a Ge dangling bond (backed by three Ge) near the interface of Al2O3 on Ge(001), 0.7 Å into the Ge from interface 1, the upper (001) face of Ge against Al2O3, total charge 0, reaction: Ge-H → H in one of that atom's back bonds
functional: RPBE
remark: one path at one site in one model; not checked against measurements
reaction energy: 0.32 eV

amorphous In-Ga-Zn oxide (In:Ga:Zn = 1:3:6), Zn atom (with a share of the trapped electrons; neighbours O at 1.94, 1.99 and 2.01 Å; nearest metal In at 2.61 Å; 2.53 Å from the defect) at an O vacancy holding one H (charge -1; as H on metal; the missing O was bonded to 1 Ga and 2 Zn; nearest metals Ga at 1.8 Å, Zn at 1.9 Å, Zn at 2.5 Å, Ga at 2.9 Å and Zn at 3.4 Å)
functional: r2SCAN meta-GGA
remark: such values missed their lab check; a learned potential made the glass; it may ionize in a larger cell; metals trap two of the electrons, and in HSE06 such forms are almost never as stable as charge +1
nuclear quadrupole coupling constant C_Q of ⁶⁷Zn: -19.1 MHz
asymmetry parameter of the nuclear quadrupole interaction: 0.76

fluorinated α-Al2O3(0001) with 5.1 terminal and 5.1 bridging F per nm², etch step *AlF2 + *O + HF(g) + H2O(g) → *AlF2-F + *O-H + H2O(g) (HF splitting its H-F bond over AlF2 and O, with H2O as the proton's relay), 1.37 nm² cell
functional: RPBE//r2SCAN+rVV10
remark: not checked against measurements
ΔE on going from isolated reactants to isolated products at the preferred site among those tested: -0.28 eV

β-gallia, S substituting for O (S_O), threefold (two octahedral Ga neighbors) O site, charge +2, S relaxed off the site
functional: r2SCAN meta-GGA
minimum principal value of the onsite force-constant tensor Φii of the sulfur atom: 10.3 eV/Å²
S self-force constant in the principal direction of intermediate stiffness: 19.8 eV/Å²
maximum principal value of the onsite force-constant tensor Φii of the sulfur atom: 24.5 eV/Å²

C dangling bond (backed by three Si, a C adatom over a second-layer C) near the interface of SiO2 on the polar faces of 4H-SiC (model 2), 0.5 Å into the amorphous SiO2 from interface 1, the Si face, (0001), of 4H-SiC against SiO2, total charge 0, reaction: C• + H2 → C-H + H
functional: LC-ωPBE + transition-state theory with a kT/h prefactor
remark: one path at one site in one model; the released atom ends up bonded, not free; the same calculation in HSE06 missed its lab check
log10 kf (kf in s⁻¹, ZPE-corrected) at 125 °C: 9.7
log10 kf (kf in s⁻¹, ZPE-corrected) at 400 °C: 11.2
log10 of the reverse-reaction rate per second with zero-point vibrational energy correction, 125 °C: -26.7
log10 of the reverse-reaction rate per second with zero-point vibrational energy correction, 400 °C: -10.3

molybdenum in Im-3m, random distribution of F on the Mo sublattice, 6.0 per 100 lattice sites
functional: r2SCAN on PBEsol geometries
remark: many defects may have changed form on relaxing
density of states at the Fermi level: 0.58 states/(eV atom)

amorphous ZnSnO3, reaction Zn-O + H2 → Zn-H + H-O of one molecule with one Zn-O bond, at one 1.99 Å bond picked as typical, with the attacked Zn bonded to 4 O, and the leaving O to 4 Zn at angles of 90°, 109° and 113° to the bond
functional: r2SCAN+rVV10
remark: not checked against measurements; a learned potential made the glass; the search is unsure in glasses with a metal
pre-reactive complex energy relative to the separated reactants (free molecule and empty glass): 1.15 eV

a-In-Ga-O (cation ratio In:Ga = 1:5), In atom (bonded to 6 O at 2.12 to 2.26 Å), defect-free, quenched sample 7
functional: LAK on r2SCAN geometries
remark: such values missed their lab check, which had only other elements; a learned potential made the glass
¹¹⁵In quadrupole coupling C_Q (eQV_zz/h): -130 MHz

cubic yttrium(III) oxide in Ia-3, Ti substituting for Y (Ti_Y), charge +2, spin 1/2, on the Y site with 6 O at a mean 2.28 Å, about C1 symmetry, nucleus: Y with 6 O at 2.21 to 2.39 Å, 2.32 Å from the atom with the most spin
functional: PBEsol on HSE06 geometries
remark: the isotropic part lacks core polarization
⁸⁹Y isotropic hyperfine coupling constant: 4.87 MHz
axial component b of the ⁸⁹Y hyperfine tensor (where A∥ = a + 2b): -0.15 MHz

wurtzite aluminium nitride, complex of the Al vacancy and Si substituting for Al (V_Al–Si_Al), charge +1, spin 3/2, about C1 symmetry, nucleus: N with 3 Al at 1.87 to 1.89 Å, with the most spin
functional: DD-PBE0 on HSE06 geometries
remark: the ground state is unsure
¹⁴N isotropic hyperfine coupling constant: 9.04 MHz
¹⁴N dipolar HFCC A_dip (A∥ = A_iso + 2A_dip): 12.5 MHz
quadrupolar coupling constant CQ for nitrogen-14: 5.64 MHz
spin-up minus spin-down electron count in the atom's Voronoi cell: 0.842 electrons

indium(III) phosphide in F-43m, In vacancy sitting at the P core of a Lomer edge dislocation, Burgers vector 1/2⟨110⟩, line along ⟨110⟩, glide plane (001), core structure: 5/7 ring, one defect per 16.7 Å of line
functional: HSE06 on r2SCAN geometries
remark: the same calculation in r2SCAN missed its lab check in Si; includes the potential of a charged line, which depends on the cell; the crystal between the cell's cores is strongly sheared; a neighbour fills the vacancy at the core or in the bulk
segregation energy to the dislocation for charge state +1, sign chosen so that positive means attraction: 2.28 eV

near-interface O vacancy with both H and F added, for a-SiO2 on a-InGaZnO4, 1.2 Å into the amorphous InGaZnO4 from interface 2
functional: TASK
remark: one site in one model; the glass itself may hold the carrier; the same calculation in HSE06 missed its lab check
Et − Ev (+2/0), a-InGaZnO4: 2.10 eV

reaction Ru(EtCp)(dmpd)(g) + 9 CH3OH(g) → Ru(s) + 9 CO(g) + 14 CH4(g), dmpd: 2,4-dimethylpentadienyl
functional: rev-vdW-DF2
remark: this method missed its lab check, putting depositions too far uphill
electronic energy of reaction: 0.07 eV
ΔG_rxn (200 °C, each gas at 1 bar): -10.02 eV
ΔG_rxn (300 °C, each gas at 1 bar): -11.82 eV
ΔG_rxn (400 °C, each gas at 1 bar): -13.61 eV

sinoite (disilicon dinitride oxide), Ni substituting for Si (Ni_Si), charge +1, spin 5/2, about C1 symmetry, nucleus: O with 1 Si at 1.61 Å and 1 Ni at 1.75 Å, 1.75 Å from the atom with the most spin
functional: HSE06 hybrid DFT
isotropic part of the ¹⁷O hyperfine tensor: -14.4 MHz
uniaxial hyperfine constant b of the oxygen-17 nucleus (A∥ = a + 2b): -2.91 MHz
¹⁷O quadrupolar coupling constant CQ: -3.47 MHz
nuclear quadrupole coupling asymmetry η: 0.54
spin-up minus spin-down electron count in the atom's Voronoi cell: 0.255 electrons
s-projected spin magnetization within the atom's PAW sphere: 0.010 electrons

monoclinic zirconium oxide in P21/c, Au substituting for Zr (Au_Zr), net spin 1 μB at charge -4 and 0 μB at charge -5
functional: HSE06 hybrid DFT
remark: it has rearranged away from the named sites; one charge is never the lowest (negative U); an unsure charge correction; such barriers missed their lab check, and real ones can be far lower
ΔEb for electron capture, q = -4 (classical, from potential energy curves along the configuration coordinate): 0.01 eV
Marcus activation energy for electron capture by the defect in charge state -4: 0.00 eV

3C-carborundum, Cu substituting for Si (Cu_Si), net spin 2 μB at charge -1 and 1 μB at charge -2
functional: HSE06 hybrid DFT
remark: the spin is unsure; such energies were too low in their lab check
vertical optical transition energy for electron ionization at q = -2: 0.56 eV
vertical emission energy for recombination of a valence band hole with the defect in charge state -2: 1.67 eV
vertical optical transition energy for hole ionization at q = -1: 2.21 eV